clean TiN(100), Cl atom (in BCl2; bonded to B, and to Ti of the surface; one of 2 alike) of the adsorbed product of the step BCl3 → BCl2* + Cl*, θ = 0.86 nm⁻²
functional: r2SCAN+rVV10
remark: the product may have lower forms
bonded Cl–B distance: 1.89 Å
adsorbate–substrate bond distance d(Cl–Ti): 2.60 Å
height h above the top non-H atom of the adsorbate-free slab: 2.4 Å